First-principles data

WNbS₄, nanosheet | DFT (PBEsol) | ΔH_f -1.01 eV/atom
Au₃CsS₂ in P3̄m1 | DFT (PBE) | ΔH_f -0.51 eV/atom
Ti2CuAl in Pmmm | WC (remark: doubtful: it includes the strain energy of another functional's geometry) | ΔH_f -0.24 eV/atom
MnHf₂Ta₃Sb₂ in Pm | SevenNet-l3i5 (machine-learned potential) | ΔH_f -0.13 eV/atom
CaB6 in Pm-3m | r2SCAN meta-GGA | ΔH_f -0.48 eV/atom [experiment: formation enthalpy -28.6 kcal/mol (298 K)]
CrI₃, nanosheet | r2SCAN meta-GGA (remark: doubtful: it includes the strain energy of another functional's geometry) | ΔH_f -0.81 eV/atom
YSi2 in P6/mmm | DFT (PBEsol) | ΔH_f -0.62 eV/atom
In16Se5S7 in Pm | DFT-LDA | ΔH_f -0.46 eV/atom